1. intermetallic ThScNi (space group Ima2): r2SCAN meta-GGA bulk modulus 71 GPa